According to r2SCAN, CrTa3S6 (P6322) has a states at the Fermi level of 0.17 per eV per atom.